Computed values

formula & case & functional & remark & In 1s binding energy shift in the initial-state approximation, relative to the In mean in the pristine film [eV] & initial-state In 1s core-level shift (CLS) from the same atom's binding energy in the pristine structure [eV] \\
\hline
melt-quenched amorphous InGaZnO4 (quench rate 3 K/ps) & In atom (neighbours O at 2.12, 2.12, 2.27, 2.40 and 2.46 Å; H at 1.75 Å; nearest metal In at 3.23 Å; 1.75 Å from the defect) at an O vacancy holding one H (charge -1; as H on metal; the missing O was bonded to 2 In and 1 Ga; nearest metals Ga at 1.5 Å, In at 1.8 Å, In at 2.3 Å, Zn at 3.1 Å and Zn at 3.2 Å) & r²SCAN & not checked against measurements; a learned potential made the glass; it may ionize in a larger cell; metals trap two of the electrons, and in HSE06 such forms are almost never as stable as charge +1; without the cell's charged background, about 0.2 eV higher per unit of positive charge; with the core hole its sign may differ & -0.30 & -0.41 \\